## InAlSTe2, I dopant on a Te site (I_Te) (6-fold site) in a sheet, 12.5% I substitution
DFT-PBE results
geometric thickness (center to center of the outermost atoms): 7.038 Å
average distance from the dopant site to its 6 nearest neighbors: 3.149 Å
ΔA_atom/A_atom: 1.057 %

## MgZnO2 [R-3m, No. 166], neutral Zn vacancy (V_Zn), supercell of 32 atoms
DFT-PBE results
net μ_spin per cell: 2 μB
highest spin magnetic moment among all atomic sites: 0.246 μB

## LiSi2N3 [Cmc21]
r²SCAN+D3(BJ) results
V/N: 10 Å3/atom

## MnAuZn2 [P4/mmm, No. 123]
PET-OMat-S (machine-learned potential) results
ΔHf: -0.1 eV/atom